- vacancy-ordered double perovskite TiCs<sub>2</sub>I<sub>6</sub>: r2SCAN+rVV10 m<sub>h</sub>* along the heaviest direction 1.09 m0, m*<sub>DOS</sub>,h 4.15 m0, energy separation to the next band at the valence band maximum 0.00 eV, minimum energy spacing between the highest and second-highest valence bands near the band edge 0.00 eV
- SnCdTl<sub>2</sub>Te<sub>4</sub> (I-42m): r2SCAN+rVV10 m<sub>h</sub>* along the heaviest direction 1.35 m0, m*<sub>DOS</sub>,h 0.49 m0, energy separation to the next band at the valence band maximum 0.63 eV, minimum energy spacing between the highest and second-highest valence bands near the band edge 0.54 eV
- ScLuF<sub>6</sub> (Fm-3m): r²SCAN m<sub>h</sub>* along the heaviest direction 10.98 m0, m*<sub>DOS</sub>,h 28.86 m0, energy separation to the next band at the valence band maximum 0.00 eV, minimum energy spacing between the highest and second-highest valence bands near the band edge 0.00 eV
- YLa<sub>3</sub>O<sub>6</sub> (Pm): r²SCAN m<sub>h</sub>* along the heaviest direction 8.25 m0, m*<sub>DOS</sub>,h 4.25 m0, energy separation to the next band at the valence band maximum 0.34 eV, minimum energy spacing between the highest and second-highest valence bands near the band edge 0.13 eV
- Cr<sub>5</sub>RbTe<sub>6</sub>Se<sub>2</sub> (C2/m): r²SCAN m<sub>h</sub>* along the heaviest direction 1.06 m0, m*<sub>DOS</sub>,h 0.90 m0, energy separation to the next band at the valence band maximum 0.02 eV, minimum energy spacing between the highest and second-highest valence bands near the band edge 0.00 eV
- LuTaO4 (P21): r²SCAN m<sub>h</sub>* along the heaviest direction 4.46 m0, m*<sub>DOS</sub>,h 4.30 m0, energy separation to the next band at the valence band maximum 0.39 eV, minimum energy spacing between the highest and second-highest valence bands near the band edge 0.14 eV
- Ga<sub>2</sub>MgS<sub>4</sub> (I-4): r2SCAN+rVV10 m<sub>h</sub>* along the heaviest direction 1.55 m0, m*<sub>DOS</sub>,h 2.93 m0, energy separation to the next band at the valence band maximum 0.07 eV, minimum energy spacing between the highest and second-highest valence bands near the band edge 0.02 eV
- P<sub>4</sub>S<sub>16</sub> (P-1): r2SCAN+D4 m<sub>h</sub>* along the heaviest direction 14.25 m0, m*<sub>DOS</sub>,h 4.35 m0, energy separation to the next band at the valence band maximum 0.20 eV, minimum energy spacing between the highest and second-highest valence bands near the band edge 0.10 eV